Simulation summary

According to r2SCAN+D3(BJ)-ATM, Cl_{F} (2-fold site) in a sheet of PtOF₂ (1 in 16) (remark: doubtful: the cell isn't fully relaxed) has an IP of 8.68 eV.